Calculated properties

SiHF3/δ-Ni2Si(100) (Ni-terminated, axes b < a < c) was studied in detailed balance with unit sticking on RPBE//rev-vdW-DF2 (remark: the same calculation in rev-vdW-DF2 missed its lab check on binding energies; some starts fell apart, so it may be short-lived), where its log10 of the desorption rate constant in s⁻¹ (200 °C) equals 12.2, its log10 of the desorption rate constant in s⁻¹ (300 °C) equals 12.9 and its log10 of the desorption rate constant in s⁻¹ (400 °C) equals 13.3.
Within detailed balance with unit sticking on rev-vdW-DF2, SiCl3N(CH3)2 surface species on a Mo5Si3(110) slab with silicon termination (remark: this method missed its lab check on binding energies) is found to have a log10 of the desorption rate constant in s⁻¹ (200 °C) of 11.9, a log10 of the desorption rate constant in s⁻¹ (300 °C) of 12.8 and a log10 of the desorption rate constant in s⁻¹ (400 °C) of 13.4.
Mo(321) with adsorbed AlI was studied in detailed balance with unit sticking on r2SCAN+rVV10//rev-vdW-DF2 (remark: the same calculation in rev-vdW-DF2 missed its lab check on binding energies), where its log10 of the desorption rate constant in s⁻¹ (200 °C) equals -32.9, its log10 of the desorption rate constant in s⁻¹ (300 °C) equals -24.4 and its log10 of the desorption rate constant in s⁻¹ (400 °C) equals -18.4.
Within detailed balance with unit sticking on optB88-vdW//rev-vdW-DF2, SiH2Cl2 adsorbed on the Co/Si-terminated CoSi2(110) surface (remark: the same calculation in rev-vdW-DF2 missed its lab check on binding energies; some starts fell apart, so it may be short-lived) is found to have a log10 of the desorption rate constant in s⁻¹ (200 °C) of 11.2, a log10 of the desorption rate constant in s⁻¹ (300 °C) of 11.9 and a log10 of the desorption rate constant in s⁻¹ (400 °C) of 12.4.
Within detailed balance with unit sticking on rev-vdW-DF2, CH3OH/ε-TaN(10-11) (N-terminated surface) (remark: this method missed its lab check on binding energies) is found to have a log10 of the desorption rate constant in s⁻¹ (200 °C) of 1.3, a log10 of the desorption rate constant in s⁻¹ (300 °C) of 3.8 and a log10 of the desorption rate constant in s⁻¹ (400 °C) of 5.6.
AlCpCl2 adsorbed on Al/Co-terminated CoAl(110) was studied in detailed balance with unit sticking on r2SCAN+rVV10//rev-vdW-DF2 (remark: the same calculation in rev-vdW-DF2 missed its lab check on binding energies; the slab's lower magnetic state isn't used), where its log10 of the desorption rate constant in s⁻¹ (200 °C) equals -19.5, its log10 of the desorption rate constant in s⁻¹ (300 °C) equals -12.8 and its log10 of the desorption rate constant in s⁻¹ (400 °C) equals -8.1.
TaBr4 surface species on a TaSi2(10-12) slab with silicon termination was studied in detailed balance with unit sticking on rev-vdW-DF2 (remark: this method missed its lab check on binding energies), where its log10 of the desorption rate constant in s⁻¹ (200 °C) equals -13.9, its log10 of the desorption rate constant in s⁻¹ (300 °C) equals -8.3 and its log10 of the desorption rate constant in s⁻¹ (400 °C) equals -4.4.
Within detailed balance with unit sticking on rev-vdW-DF2, CH3Br surface species on an Al3Ti(110) slab with aluminum termination (remark: this method missed its lab check on binding energies) is found to have a log10 of the desorption rate constant in s⁻¹ (200 °C) of 11.3, a log10 of the desorption rate constant in s⁻¹ (300 °C) of 11.7 and a log10 of the desorption rate constant in s⁻¹ (400 °C) of 12.1.